Compound	System	Theory	Remark	Result
c-boron nitride	pair made of a C substitutional on N and a Mg substitutional on B, defect charge of 0	r²SCAN	such values missed their lab check	initial-state N 1s core-level binding-energy shift relative to the perfect crystal, averaged over 3 atoms 2.4 Å from the defect center -1.48 eV; initial-state N 1s core-level binding-energy shift relative to the perfect crystal, averaged over 3 atoms 3.0 Å from the defect center 0.66 eV
wurtzite gallium(III) nitride	pair made of a Be substitutional on Ga and a Sn substitutional on Ga, defect charge of 0	r²SCAN	such values missed their lab check	N 1s EB(defective) − EB(pristine) in the initial-state picture for an atom 1.1 Å from the defect centre 0.00 eV; N 1s EB(defective) − EB(pristine) in the initial-state picture for an atom 2.0 Å from the defect centre -0.32 eV; initial-state N 1s core-level binding-energy shift relative to the perfect crystal, averaged over 2 atoms 2.6 Å from the defect center 0.39 eV; initial-state N 1s core-level binding-energy shift relative to the perfect crystal, averaged over 2 atoms 2.9 Å from the defect center -0.53 eV; N 1s EB(defective) − EB(pristine) in the initial-state picture for an atom 3.5 Å from the defect centre 0.45 eV; N 1s EB(defective) − EB(pristine) in the initial-state picture for an atom 4.6 Å from the defect centre -0.19 eV